DFT results

Calculations on (1-ethyl-1,4-cyclohexadiene)(ethylbenzene)ruthenium adsorbed on a full inhibitor layer of pyridine (bound by pyridine → C5H4N* + ½ H2; 4.7 per nm²), less one molecule per cell, on bare Cu(111) (1.48 nm² cell) with r²SCAN+rVV10 yield a shortest distance from the molecule's H to an inhibitor's H of 2.02 Å, a height of the precursor's Ru above the undisturbed layer's top heavy atom of 2.7 Å and a net Bader charge of the adsorbed molecule of 0.00 e.
Calculations on bis(acetylacetonato)dicarbonylruthenium adsorbed on a-Si3N4 with 4.3 NH2/nm² and 4.3 NH/nm² (A = 2.33 nm², P = 10 Pa) with transition-state theory on HSE06-D3(BJ)//r²SCAN+rVV10 (remark: not checked against measurements; one patch of a glass that a learned potential made; the slab has a lower form) yield a log10 of the equilibrium fractional coverage by the intact molecule, ignoring reactions (250 °C) of -5.4.
With transition-state theory on HSE06-D3(BJ)//r²SCAN+rVV10 (no better than guessing on published processes), we obtain for the initial uptake of (1,3-cyclohexadiene)(p-cymene)ruthenium with no inhibitor on amorphous MoO3 (a proxy for native Mo oxide) versus amorphous SiO2 at OH coverages of 4.1 and 4.1 nm⁻² respectively (gas-phase precursor at a pressure of 10 Pa) (remark: r2SCAN+rVV10 missed its lab check on sticking probabilities; first steps on ideal surfaces, not a film's selectivity; one patch of a glass that a learned potential made; the limits are for a further step that takes 1 s or no time; the slab has a lower form; this approach missed its lab check on selectivity; uptake on SiO2 may be too low; uptake on oxidised Mo is rough) a lower limit of log10 of the uptake rate on oxidised Mo over that on SiO2 (150 °C) of 1.0, a lower limit of log10 of the uptake rate on oxidised Mo over that on SiO2 (250 °C) of -6.8, a lower limit of log10 of the uptake rate on oxidised Mo over that on SiO2 (350 °C) of -5.9, a upper limit of log10 of the uptake rate on oxidised Mo over that on SiO2 (150 °C) of 8.2, a upper limit of log10 of the uptake rate on oxidised Mo over that on SiO2 (250 °C) of 10.5 and a upper limit of log10 of the uptake rate on oxidised Mo over that on SiO2 (350 °C) of 6.2.
With rev-vdW-DF2//r²SCAN+rVV10, we obtain for the reaction O-H* + Ru(tmm)(CO)3 → O-Ru(CO)3(tmm·H)* (Ru(tmm)(CO)3 = tricarbonyl(trimethylenemethane)ruthenium) on (0001)-oriented hexagonal La2O3 with a hydroxyl-terminated surface carrying 10.0 OH sites per nm² (1.20 nm² supercell) (remark: r2SCAN+rVV10 missed its lab check on barriers; the saddle may be that of another motion; the slab has a lower form; the surface has many forms, and lower ones may exist) a transition-state energy (relative to the separated reactants) of 0.36 eV.